DFT results

We ran hybrid DFT (HSE06) on silicon at the boron position complexed with antisite boron on the nitrogen sublattice in hexagonal BN (at the measured lattice, charge 0, spin 1/2, about Cs symmetry, nucleus: N with 3 B at 1.43 to 1.46 Å, 2.54 Å from the atom with the most spin, mean of 2 alike) and found that its principal ¹⁴N hyperfine value (smallest in size) is 0.33 MHz, its principal ¹⁴N hyperfine value (middle in size) is 0.63 MHz, its principal ¹⁴N hyperfine value (largest in size) is 4.47 MHz and its core-polarization part of the isotropic ¹⁴N hyperfine coupling is -1.21 MHz.